DFT results

tetragonal BaSrCa2P2O [No. 107] was studied in MS2, where its harmonic mean of the directional hole effective masses equals 0.364 m_e.

Within r²SCAN+D3(BJ), ZrSn2S3Se3 [P3m1] is found to have a harmonic mean of the directional hole effective masses of 0.357 m_e.

Within HSE06+D3(BJ), monoclinic Al4Te3S [No. 8] is found to have a harmonic mean of the directional hole effective masses of 0.396 m_e, a modulus of rigidity (Hill average) of 18.92 GPa, a VRH Young's modulus of 47.11 GPa, a highest phonon frequency at q = 0 for the cell used in the calculation of 470.1 1/cm, an enthalpy of mixing ΔH_mix from the P-3m1 end members AlTe and AlS of 41.69 meV atom⁻¹ and a VRH Poisson's ratio of 0.245.

Within vdW-DF-cx, Na3TaS4 [I-42m] (remark: doubtful) is found to have a harmonic mean of the directional hole effective masses of 2.232 m_e.

Within r²SCAN, trigonal Ca3Cd2Cu2As4 [No. 164] is found to have a harmonic mean of the directional hole effective masses of 0.122 m_e.

Within r²SCAN, tetragonal Cs2AlCl5 [No. 107] (remark: doubtful) is found to have a harmonic mean of the directional hole effective masses of 3.116 m_e.

monoclinic SnHf2SiO8 [No. 10] was studied in r²SCAN, where its harmonic mean of the directional hole effective masses equals 1.943 m_e.

hexagonal KGaO2 [No. 194] was studied in LDA (remark: doubtful), where its harmonic mean of the directional hole effective masses equals 1.531 m_e.

cubic KSrP [No. 216] was studied in r²SCAN (remark: doubtful), where its harmonic mean of the directional hole effective masses equals 1.456 m_e.

rhombohedral AlSiSe [No. 166] was studied in r²SCAN+rVV10, where its harmonic mean of the directional hole effective masses equals 0.406 m_e.

tetragonal Cs2SnCl4I2 [No. 139] was studied in PBEsol+D3(BJ)-ATM (remark: doubtful), where its harmonic mean of the directional hole effective masses equals 0.932 m_e.

rhombohedral K4AgCl5 [No. 166] was studied in r²SCAN+D3(BJ)-ATM, where its harmonic mean of the directional hole effective masses equals 2.452 m_e.